r2SCAN-D4//ωB97X-D3(BJ) predicts that the gas-phase dissociative ionization e⁻ + MoOCl(OiPr) → MoOCl⁺ + OiPr + 2 e⁻ (remark: not checked against measurements) has a thermochemical threshold energy at 0 K of 12.50 eV.
B2GP-PLYP-D3(BJ)//ωB97X-D3(BJ) gives the gas-phase dissociative ionization e⁻ + Si(OMe)(OEt) → Si(OEt) + OCH3⁺ (rearranged) + 2 e⁻ (remark: not checked against measurements) a thermochemical threshold energy at 0 K of 11.92 eV.
CCSD(T)//ωB97X-D3(BJ) predicts that the process HfOBr(g) + e⁻ → HfO(g) + Br⁺(g) + 2e⁻ (remark: not checked against measurements) has a thermochemical threshold energy at 0 K of 15.12 eV.
r2SCAN-D4//ωB97X-D3(BJ) gives the gas-phase dissociative electron attachment e⁻ + SnMe4 → SnMe3⁻ + CH3 (remark: not checked against measurements) a thermochemical threshold energy at 0 K of 1.19 eV.
CCSD(T)//ωB97X-D3(BJ) gives e + HfCl3(NH3) → NH3 + HfCl3+ + 2e (dissociative ionization, gas phase) (remark: not checked against measurements) a thermochemical threshold energy at 0 K of 8.80 eV.
ωB97M-V//ωB97X-D3(BJ) predicts that the gas-phase dissociative electron attachment e⁻ + MoCp(CO)(NO) → Mo(CO)(NO)⁻ + Cp (remark: not checked against measurements; spin-contaminated) has a thermochemical threshold energy at 0 K of 3.40 eV.
CCSD(T)//ωB97X-D3(BJ) gives the gas-phase dissociative electron attachment e⁻ + dmbd → CH3CCH2⁻ + CH3CCH2 (parent molecule: 2,3-dimethyl-1,3-butadiene) (remark: not checked against measurements) a thermochemical threshold energy at 0 K of 4.01 eV.
CCSD(T)//ωB97X-D3(BJ) predicts that the gas-phase ion-pair formation e⁻ + GaH2(NMe2) → GaH2⁺ + NMe2⁻ + e⁻ (remark: not checked against measurements) has a thermochemical threshold energy at 0 K of 10.06 eV.
CCSD(T)//ωB97X-D3(BJ) predicts that the reaction POF2(g) + e⁻ → PF2⁺(g) + O⁻(g) + e⁻ (remark: not checked against measurements) has a thermochemical threshold energy at 0 K of 12.53 eV.
r2SCAN-D4//ωB97X-D3(BJ) gives the process GaClI2(g) + e⁻ → GaI2(g) + Cl⁺(g) + 2e⁻ (remark: not checked against measurements) a thermochemical threshold energy at 0 K of 16.95 eV.
ωB97M-V//ωB97X-D3(BJ) predicts that the gas-phase dissociative electron attachment e⁻ + YH → Y + H⁻ (remark: not checked against measurements; an atom's spin-orbit lowering may be too small) has a thermochemical threshold energy at 0 K of 2.03 eV.
r2SCAN-D4//ωB97X-D3(BJ) gives the gas-phase ion-pair formation e⁻ + GaF3 → GaF2⁺ + F⁻ + e⁻ (remark: not checked against measurements) a thermochemical threshold energy at 0 K of 11.13 eV.
ωB97M-V//ωB97X-D3(BJ) gives the gas-phase dissociative ionization e⁻ + MgCpH → MgH⁺ + Cp + 2 e⁻ (remark: not checked against measurements) a thermochemical threshold energy at 0 K of 10.56 eV.
ωB97M-V//ωB97X-D3(BJ) predicts that the gas-phase dissociative ionization e⁻ + HCOOH → HOCH⁺ + O + 2 e⁻ (parent molecule: formic acid) has a thermochemical threshold energy at 0 K of 16.37 eV.
r2SCAN-D4//ωB97X-D3(BJ) gives the reaction TaCl2Br3(g) + e⁻ → TaClBr3(g) + Cl⁻(g) (remark: not checked against measurements) a thermochemical threshold energy at 0 K of 0.12 eV.
B2GP-PLYP-D3(BJ)//ωB97X-D3(BJ) predicts that the gas-phase dissociative ionization e⁻ + BMe3(OH2) → BMe3 + H2O⁺ + 2 e⁻ (remark: not checked against measurements) has a thermochemical threshold energy at 0 K of 12.49 eV.